an N dangling bond (backed by two Si) with added H near the interface of SiO2 on Si3N4 (model 2) (1.2 Å into the amorphous Si3N4 from interface 2) was studied in HISS (remark: one site in one model; a lower structure may be missing; not checked against measurements), where its energy released on binding a free H atom, with the defect in charge state +1 both before and after equals 3.42 eV, its energy released on binding a free H atom, with the defect in charge state 0 both before and after equals 5.18 eV, its hydrogen binding energy (positive when bound, relative to the free atom) for E<sub>F</sub> at the top of the valence band of amorphous Si<sub>3</sub>N<sub>4</sub> equals 4.71 eV, its dissociation energy for release of a free H atom, E<sub>F</sub> at midgap of a-Si<sub>3</sub>N<sub>4</sub> equals 4.67 eV and its binding energy of H relative to a free H atom (positive if bound), Fermi level at the CBM of amorphous Si<sub>3</sub>N<sub>4</sub> equals 2.04 eV.